rev-vdW-DF2 run on the transition state for diffusion of O into the Al-terminated RuAl(100) surface, the most weakly bound atom of an adsorbed layer of 5.6 O atoms/nm² (4 per cell), with the others left on the surface, between its most stable site on the surface and that up to 2.15 Å deep (remark: the saddle leads to a state with another adatom moved) finished: perpendicular height of oxygen measured from the outermost atoms of the clean surface = -0.32 Å, distance from the oxygen atom to its nearest aluminum neighbor = 1.78 Å, distance from the oxygen atom to its nearest ruthenium neighbor = 1.95 Å, distance between O and its nearest O neighbour in the adsorbed layer = 2.36 Å, Bader charge on O = -1.37 e